amorphous Si3N4 with 4.3×10¹⁴ cm⁻² NH2 and 4.3×10¹⁴ cm⁻² NH, reaction Mo(C6H6)2 → Mo(C6H6)* + C6H6 at a full inhibitor layer of acetylacetone (enol) (bound by Hacac + NH2* → C5H7O2* + NH3; 3.4 per nm²), less one molecule per cell,, 1.16 nm² cell by r²SCAN+rVV10 (remark: not checked against measurements; a structure isn't fully relaxed; an unconfirmed saddle; its edge-sharing tetrahedra may be unusually reactive; one patch of a glass that a learned potential made; the slab has a lower form) -> apparent barrier (transition state vs. separated reactants) 1.76 eV, ΔE‡ shift of the TS level by the inhibitor (inhibited − uninhibited, best site on each) 0.49 eV
bare tungsten(110), reaction Mo(CO)6 → Mo(CO)5* + CO* at a full inhibitor layer of trichloro(propyl)silane (bound by Si(nPr)Cl3 → SiC3H7* + 3 Cl*; 1.3 per nm²), 1.48 nm² cell by rev-vdW-DF2//r²SCAN+rVV10 (remark: not checked against measurements; an unconfirmed saddle; the inhibitors move aside, over an unknown barrier) -> apparent barrier (transition state vs. separated reactants) -2.56 eV, activation barrier from the adsorbed state 0.37 eV, ΔE‡ shift of the TS level by the inhibitor (inhibited − uninhibited, best site on each) 2.29 eV
amorphous SiO2 with 4.1×10¹⁴ OH/cm², reaction Ru(C6H6)(chd) → Ru(C6H6)* + chd (Ru(C6H6)(chd) = (benzene)(1,3-cyclohexadiene)ruthenium) at a full inhibitor layer of (dimethylamino)trimethylsilane (bound by SiMe3(NMe2) + H* → SiC3H9* + C2H7N; 2.8 per nm²), 1.45 nm² cell by optB88-vdW//r²SCAN+rVV10 (remark: not checked against measurements; a higher saddle may lie on the way; from a constrained structure, not a true saddle; one patch of a glass that a learned potential made; the constraint may raise the top; the slab has a lower form; the true top may be higher) -> apparent barrier (transition state vs. separated reactants) 3.66 eV, activation barrier from the adsorbed state 4.51 eV, ΔE‡ shift of the TS level by the inhibitor (inhibited − uninhibited, best site on each) 3.33 eV
bare cobalt(0001), reaction [C2H3O2]* + Hf(NMe2)4 → NMe2* + [C2H3O2]Hf(NMe2)3* (Hf(NMe2)4 = tetrakis(dimethylamido)hafnium) at a full inhibitor layer of acetic acid (bound by AcOH → C2H3O2* + ½ H2; 6.8 per nm²), 1.47 nm² cell by rev-vdW-DF2//r²SCAN+rVV10 (remark: not checked against measurements; from a constrained structure, not a true saddle) -> apparent barrier (transition state vs. separated reactants) 2.69 eV, activation barrier from the adsorbed state 3.26 eV
hydrogenated amorphous silicon nitride (SiN:H) with 20% H (modelled as Si44N62H26), reaction Si-N + HF → Si-F + H-N of one molecule with one Si-N bond, mean over 3 typical bonds by PBE0-D3(BJ) on r²SCAN+rVV10 geometries (remark: barely checked against measurements; the glass is a bond-switching model; probably about 0.2 eV too low, to judge by coupled cluster on molecules; many such bonds gave no path; at some sites the attacked bond doesn't fully break; at some sites a higher saddle may lie on the way) -> saddle-point energy (isolated molecule + pristine glass taken as zero) 0.85 eV, ETS − E(lowest state of the molecule beside the bond) 1.03 eV
hydroxylated m-ZrO2(-111) slab carrying 4.5 bridging OH per nm², reaction O-H* + HfCl4 → O-HfCl3* + HCl at a full inhibitor layer of trimethoxy(propyl)silane (bound by Si(nPr)(OMe)3 + H* → SiC5H13O2* + CH4O; 2.3 per nm²), 1.33 nm² cell by rev-vdW-DF2//r²SCAN+rVV10 (remark: not checked against measurements; other bonds change too) -> apparent barrier (transition state vs. separated reactants) 1.04 eV, activation barrier from the adsorbed state 1.36 eV, ΔE‡ shift of the TS level by the inhibitor (inhibited − uninhibited, best site on each) 2.99 eV, reaction energy from the separated reactants to the adsorbed products 1.01 eV, reaction energy between isolated reactants and isolated products 0.28 eV
bare ruthenium(0001), reaction HfI4 → HfI4* (between the inhibitors) at a full inhibitor layer of bis(dimethylamino)dimethylsilane (bound by SiMe2(NMe2)2 → SiC6H17N2* + ½ H2; 1.9 per nm²), 1.57 nm² cell by optB88-vdW//r²SCAN+rVV10 (remark: not checked against measurements; the inhibitors move aside, over an unknown barrier; the top may be a constrained point on the way into the layer) -> apparent barrier (transition state vs. separated reactants) 0.36 eV, activation barrier from the adsorbed state 0.98 eV
bare copper(111), reaction [C4H8S]H* + RuO4 → [C4H8S]ORuO2(OH)* at a full inhibitor layer of butanethiol (bound by BuSH → C4H9S* + ½ H2; 6.1 per nm²), 1.48 nm² cell by r²SCAN+rVV10 (remark: not checked against measurements; an unconfirmed saddle) -> apparent barrier (transition state vs. separated reactants) 0.41 eV